First-principles data

- ordered Hf0.5Ti0.5Al (No. 123): WC+SOC average DOS within approximately ±0.2 eV of the Fermi level 0.838 states/eV per atom, average electron speed at the Fermi level 3.940 10⁵ m/s
- Ti2Se (No. 194), on the lattice of Hf2Se: DFT-r2SCAN average DOS within approximately ±0.2 eV of the Fermi level 0.891 states/eV per atom